Simulation summary

near-interface Ga vacancy in a pseudomorphic Al₀.₂₅Ga₀.₇₅N/GaN(0001) heterostructure, d = 1.0 Å from interface 1 into GaN, (0001) Ga-face of GaN abutting Al₀.₂₅Ga₀.₇₅N, NN: 4 N by HSE06 (remark: one site in one model; a metastable level; the defect moves or rebonds away from this site; a broken-symmetry spin state; this method missed its lab check; includes rebonding) → vertical trap level above EV of GaN, charge state +2 → +1 2.02 eV, E_relax after vertical transition (+2 → +1) 1.15 eV, configuration-coordinate difference ΔQ between the +2 and +1 charge states 11.8 amu^½ Å
*Ti(CH₃)Cl₃ → *Ti(CH₂)Cl₃ + *H on Al₃Ti(110) (Al-terminated) by RPBE//rev-vdW-DF2 (remark: this method puts whole depositions too far uphill) → ΔE_rxn (species adsorbed separately) 0.57 eV
monoclinic gallium sesquioxide, pair made of a missing O atom and a substitutional C impurity at the O site (VO–CO), 4-fold Ga-coordinated O site (mean distance 2.01 Å) and 3-fold Ga-coordinated O site (mean distance 1.87 Å), total magnetic moment 0 μB for q = +2 and 1 μB for q = +1, metastable configuration for q = +1 by DD-r2SCAN (remark: one charge is never the lowest (negative U); one vibration describes it poorly; the host also self-traps holes; such barriers missed their lab check, and real ones can be far lower) → classical barrier to hole trapping by the defect in charge state +1, from configuration-coordinate curves 1.11 eV
4H-carborundum, substitutional W impurity at the C site (WC), 4H polytype, hexagonal C site, charge state +2, W relaxed off-center, resembling a vacancy-interstitial pair, free-carrier scattering neglected, defect concentration 1×10²⁰ cm⁻³, directionally averaged by r2SCAN + T-matrix and Boltzmann transport (remark: this method missed its lab check on dopants that give free carriers; the defect's scattering is probably a little low) → phonon thermal conductivity at 300 K with defect-induced force-constant changes but no mass difference 149 W/(m K)
HfZrO4 (space group Pc), Y on Zr's site next to a vacancy of O, polar orthorhombic phase, Hf and Zr in alternate (001) planes, charge 0, spin 1/2, on the O site with 1 Hf and 2 Zr at a mean 2.11 Å, about C1 symmetry, nucleus: Hf with 6 O at 2.03 to 2.20 Å, with the most spin by HSE06 (remark: the isotropic part lacks core polarization) → isotropic hyperfine coupling constant of ¹⁷⁷Hf 134 MHz, ¹⁷⁷Hf dipolar HFC A_dip (A∥ = A_iso + 2A_dip) 10.3 MHz
shorted Hf₀.₅Zr₀.₅O₂ FeCAP (Pca21 phase, (001) orientation) with RuAl(110) on both sides, 8-cation-plane ordered film, CsCl-type RuAl strained to the film lattice, abrupt single-domain model, cubic fluorite as the zero of polarization, 1/2 H added for every outermost cation at the top interface, P directed toward it by HSE06 band edges on the r2SCAN+rVV10 line-up (remark: this method missed its lab check) → electron SBH at the interface on the tail side of the polarization vector 2.06 eV, Schottky barrier for electrons ΦBn (P toward the contact) 2.32 eV, φBp at the interface where P points from the electrode into the film 3.71 eV, hole Schottky barrier height with polarization pointing toward the interface 3.45 eV
amorphous In-Ga-Zn oxide (In:Ga:Zn = 1:2:1), In atom (bonded to 6 O at 2.11 to 2.38 Å) (the higher in coupling of 2 such), defect-free, quenched sample 7 by LAK on r2SCAN geometries (remark: such values missed their lab check, which had only other elements; a learned potential made the glass; the sign means little, as η is near 1) → C_Q (e²qQ/h) of ¹¹⁵In 169 MHz
bare Co(0001), reaction WF6 → WF5* + F* (dissociative adsorption), 0.84 nm² cell by r2SCAN+rVV10 (remark: the saddle covers only a later part of the step) → net Bader charge of the reacting Co atom at the saddle point -0.21 e, net Bader charge of the reacting W atom at the saddle point 2.56 e, net Bader charge of the reacting F atom at the saddle point -0.71 e
bilayer of GaSe-type GaInSe2 (Se-In-Ga-Se from the bottom) on SnSe2 in AbC BaaB stacking, stacking written from the bottom layer up, anion sites capitalized, lattice mismatch fully accommodated by strain by optB86b-vdW (remark: not checked against measurements; sensitive to the choice of valence shells) → energy relative to AbC AccA stacking 10.85 meV per unit cell, distance from the top atomic plane of the lower layer to the bottom atomic plane of the upper layer 3.072 angstrom
gas-phase reaction [InMeCl2]2 → 2 InMeCl2 by a collision-limit estimate on ωB97M-V//PBE0-D3(BJ) (remark: not checked against measurements) → log10 of the upper limit to the high-pressure-limit rate constant (s⁻¹) at 200 °C 4.7, log10 of the upper limit to the high-pressure-limit rate constant (s⁻¹) at 300 °C 7.3, log10 of the upper limit to the high-pressure-limit rate constant (s⁻¹) at 400 °C 9.1
ceric oxide (CeO₂) (space group Fm3̄m), fluorite structure, (001)[100] shear, other stress components relaxed by r2SCAN (remark: past the first instability in r2SCAN) → strain energy at 28% shear strain 174.1 meV per atom, strain energy at 31.5% shear strain 217.1 meV per atom, strain energy at 35% shear strain 263.1 meV per atom, strain energy at 38.5% shear strain 311.2 meV per atom, strain energy at 42% shear strain 360.7 meV per atom, strain energy at 45.5% shear strain 410.5 meV per atom
ZrC (space group Fm-3m), Sb migration by the vacancy mechanism, on C's site, paired with a vacancy of C by PBEsol on r2SCAN geometries (remark: not checked against measurements) → solute–vacancy binding enthalpy at 0 K (positive when the pair is bound) 0.22 eV
gaseous IrF2(NH2), name: amidodifluoroiridium by G0W0@ωB97X-D3(BJ)//ωB97X-D3(BJ) (remark: not checked against measurements) → binding energy of occupied level 7, counted from the highest, with levels of like energy grouped 15.3 eV, binding energy of occupied level 8, counted from the highest, with levels of like energy grouped 16.5 eV, binding energy of occupied level 9, counted from the highest, with levels of like energy grouped 17.1 eV, binding energy of occupied level 10, counted from the highest, with levels of like energy grouped 18.8 eV, binding energy of occupied level 11, counted from the highest, with levels of like energy grouped 28.3 eV, binding energy of occupied level 12, counted from the highest, with levels of like energy grouped 35.8 eV
substitutionally In-doped MgZnO₂ (Pmc21, 12.5% of Mg sites, 2.6×10²¹ cm⁻³), ordered alloy, neutral dopants in a periodic supercell, undoped r2SCAN lattice parameters by r2SCAN (remark: the same calculation in HSE06 missed its lab check) → SOC-induced change in the optical effective mass (undoped host, rigid-band approximation, same electron concentration) 0.0 %
amorphous indium gallium oxide with an atomic In:Ga ratio of 1:2, O atom (bonded to 1 In and 2 Ga; 3.83 Å from the defect) at interstitial H (charge +1; as a hydroxyl; nearest metals Ga at 2.4 Å, Ga at 2.5 Å, In at 3.0 Å, Ga at 3.2 Å and Ga at 3.3 Å) by r2SCAN (remark: such values missed their lab check; a learned potential made the glass; includes a lasting rearrangement of the glass) → electric quadrupole coupling constant C_Q of the O-17 nucleus 5.26 MHz, EFG tensor asymmetry 0.33
alpha-Al2O3 (space group R-3c), Ca on Al's site next to Si on Al's site, charge +2, spin 1, about C1 symmetry, nucleus: O with 3 Al at 1.86 to 1.93 Å and 1 Ca at 2.14 Å, 2.15 Å from the atom with the most spin by HSE06 → p-projected spin magnetization within the atom's PAW sphere 0.327 electrons
anatase-type TiO₂–SiO₂ superlattice with (001) stacking, alternating 2 and 1 cation layers, stress-free, space group C2/c, axes of the ideal anatase cell with a ≤ b by PBEsol (remark: not checked against measurements) → lattice constant a 3.605 angstrom, cell parameter along the b axis 3.605 angstrom, unit-cell dimension c 9.561 angstrom, unit-cell volume per formula unit (V/Z) 31.02 Å³, maximum lattice angle deviation from 90° 2.3 degrees
individual silver adatom on the surface of monolayer 1T-PtS₂ by r2SCAN+rVV10 (remark: this method missed its lab check on metal adatoms; may depend on the cell and k-mesh) → ΔE_ads from the free atom (negative = exothermic) -1.397 eV
amorphous In-Zn oxide (In:Zn = 2:1), O atom (bonded to 4 In at 2.11 to 2.30 Å), defect-free, quenched sample 4 by LAK on r2SCAN geometries (remark: such values missed their lab check; a learned potential made the glass) → electric quadrupole coupling constant C_Q of the O-17 nucleus 4.02 MHz
gaseous CrCpF, name: (cyclopentadienyl)fluorochromium by binary-encounter-Bethe (BEB) theory on G0W0 levels//ωB97X-D3(BJ) (remark: not checked against measurements) → peak electron-impact total ionization cross section (TICS) 16.6 Å², electron energy E_max at peak ionization cross section 83 eV
Mo(NH₃)(PF₃)₄* dissociation to Mo(NH₂)(PF₃)₄* and H* on the Mo/N termination of β-Mo₂N(001) by harmonic transition-state theory on r2SCAN+rVV10//rev-vdW-DF2 (remark: the same calculation in rev-vdW-DF2 missed its lab check on barriers) → base-10 logarithm of the forward reaction rate constant in s⁻¹ at 200 °C 7.3, base-10 logarithm of the forward reaction rate constant in s⁻¹ at 300 °C 8.2, base-10 logarithm of the forward reaction rate constant in s⁻¹ at 400 °C 8.8, log10 kb (s⁻¹ per site, unit coverages) at 300 °C -9.2
the aqueous cleavage of the Ti-O bond of TiF3-OSi(OH)3 (a cluster model of a silicate of Ti) by water, 3 further explicit waters, in pure water, hydrolysis by PBE0-D3(BJ)/SMD//B3LYP-D4 (remark: this method missed its lab check; no saddle was found, so a constrained structure stands in for it; includes the metal's uptake of water; the metal may hold too few waters; forms with a further bridge, which can be much lower, were left out) → Gibbs energy of the activated complex for titanium–oxygen bond rupture minus that of the isolated reactants at 25 °C -1.4 kJ/mol
amorphous In-Ga-Zn-O (In:Ga:Zn = 3:1:1), In atom (bonded to 5 O; 3.85 Å from the defect) at an O vacancy with one H 2.7 Å away (charge -1; as H on metal; the missing O was bonded to 2 In and 1 Ga; the metals nearest to the vacant site are In at 1.5 Å, Ga at 1.7 Å, In at 2.9 Å, Zn at 3.2 Å and In at 3.3 Å) by HSE06 on r2SCAN geometries (remark: such values missed their lab check, which had only other elements; a learned potential made the glass; metals trap two of the electrons, and in HSE06 such forms are almost never as stable as charge +1; includes a lasting rearrangement of the glass) → C_Q (e²qQ/h) of ¹¹⁵In 333 MHz
interstitial H near the HfO₂/Si(001) interface, 0.6 Å deep in a-HfO₂ beyond interface no. 2 (lower Si(001) face), attached to 1 O at charge state +1, to 1 Si at charge state -1 by r2SCAN (remark: one site in one model; the same calculation in HSE06 missed its lab check) → E(+1/-1) − EV, with EV of Si 0.51 eV